Simulation summary

| formula | symmetry | functional | result |
|---|---|---|---|
| SrAg2Zn | Pnma | DFT (r2SCAN) | mean Bader charge (Sr) 1.36 e; mean Bader charge (Ag) -0.63 e; mean Bader charge (Zn) -0.10 e |
| Cs2CaPaSe4 | P2/m | r2SCAN+rVV10 shifted to the HSE06 gap | theoretical onset above band gap 0.32 eV; onset of direct absorption at 10 per μm 4.34 eV; direct absorption at 589 nm 0.065 per μm; efficiency of an ideal solar cell 0.5 μm thick by direct absorption 9.4 % |